Simulation summary

YScInN₃ (#107) was studied in LDA, where its formation energy equals -1.64 eV per atom.